Within r2SCAN meta-GGA, BiB<sub>2</sub>O<sub>4</sub>(OH) (P3<sub>1</sub>, no. 144) (remark: signs depend on the cell's orientation) is found to have an electrons' part of the Pockels coefficient (r33) of -0.52 pm/V, an electrons' part of the Pockels coefficient (r13) of -0.31 pm/V, an electrons' part of the Pockels coefficient (r22) of 0.74 pm/V, an electrons' part of the Pockels coefficient (r51) of -0.31 pm/V, an electrons' part of the Pockels coefficient (r11) of -0.33 pm/V and an electrons' part of the Pockels coefficient (r41) of 0.00 pm/V.

Within r2SCAN and r2SCAN+rVV10, GeF<sub>2</sub> (P2<sub>1</sub>2<sub>1</sub>2<sub>1</sub>, no. 19) (remark: signs depend on the cell's orientation) is found to have an electrons' part of the Pockels coefficient (r63) of 0.11 pm/V, an electrons' part of the Pockels coefficient (r52) of 0.11 pm/V and an electrons' part of the Pockels coefficient (r41) of 0.10 pm/V.

Mg<sub>2</sub>InSbN<sub>4</sub> (Pmn2<sub>1</sub>, no. 31) was studied in r2SCAN meta-GGA (remark: signs depend on the cell's orientation), where its electrons' part of the Pockels coefficient (r33) equals -0.34 pm/V, its electrons' part of the Pockels coefficient (r23) equals -0.39 pm/V, its electrons' part of the Pockels coefficient (r13) equals -0.17 pm/V, its electrons' part of the Pockels coefficient (r51) equals -0.18 pm/V and its electrons' part of the Pockels coefficient (r42) equals -0.35 pm/V.

Ba<sub>2</sub>MoO<sub>5</sub> (P1, no. 1) was studied in r2SCAN meta-GGA (remark: signs depend on the cell's orientation), where its electrons' part of the Pockels coefficient (r62) equals 0.01 pm/V, its electrons' part of the Pockels coefficient (r53) equals -0.31 pm/V, its electrons' part of the Pockels coefficient (r21) equals 0.01 pm/V, its electrons' part of the Pockels coefficient (r11) equals 0.31 pm/V, its electrons' part of the Pockels coefficient (r41) equals -0.07 pm/V and its electrons' part of the Pockels coefficient (r52) equals -0.07 pm/V.